First-principles data

Crystal, Theory, Remark, Barrier height from the separately adsorbed reactants [eV]
formation of HfCl* and HCl* from HfCl2* and H* on the silicon-terminated HfSi(210) surface (indexed with b < c < a), RPBE//rev-vdW-DF2, freeing the products takes more than this barrier; the saddle is mainly another motion than the bond's breaking; a reactant or product has no intact minimum, 2.59